Computed values

[r²SCAN+rVV10] amorphous InGaZnO4 surface with 6.9 OH groups per nm², loss peak (mostly the O-H stretch of OH bonded to Ga and In) in the infrared difference spectrum (after less before, reacting groups only, field normal to the surface, 20 cm-1 line width) of the step O-H* + ZnEt2 → O-ZnEt* + C2H6, A_cell = 1.2 nm² (remark: not checked against measurements; one small patch, and a learned potential made the glass; noisy force constants; the product may have lower forms): magnitude of the negative IR difference peak per cell, as the intensity of one line of equal height = 30 km/mol
[G0W0@ωB97X-D3(BJ)//ωB97X-D3(BJ)] gaseous AlH2(AsH3), name: (arsine)dihydridoaluminium (remark: not checked against measurements): ionisation energy of occupied level 7, counted from the highest, degenerate levels grouped = 14.3 eV, ionisation energy of occupied level 8, counted from the highest, degenerate levels grouped = 21.9 eV
[LAK on r²SCAN geometries] amorphous oxide of In and Zn in the atomic ratio 1:5, O atom (bonded to 1 In and 2 Zn; 2.82 Å from the defect) at interstitial H (charge -1; as H on metal; nearest metals Zn at 1.7 Å, Zn at 1.7 Å, Zn at 2.1 Å, Zn at 2.6 Å and In at 3.1 Å) (remark: such values missed their lab check; a learned potential made the glass; usually not the lowest form at this charge): nuclear quadrupole coupling constant C_Q of ¹⁷O = -2.90 MHz
[LAK with a full core hole on r²SCAN geometries] amorphous oxide of In and Ga in the atomic ratio 1:5, O atom (neighbours Ga at 1.88 Å (which has 5 O), Ga at 1.91 Å (5 O), In at 2.14 Å (4 O)), no defects, quench #7, broadening = 1 eV, energy calibrated to expt. ZnO peak (remark: such values missed their lab check; a learned potential made the glass): oxygen K-edge XAS onset (0.25 Mb cross-section threshold) = 532.39 eV, centroid energy of the O K-edge absorption spectrum between 528 and 548 eV = 538.65 eV, O K-edge XANES peak energy (peak 1 of 3) = 535.2 eV, energy of the 2nd of 3 peaks in the O K-edge XANES = 541.2 eV, O K-edge photoabsorption peak location (no. 3 of 3) = 545.6 eV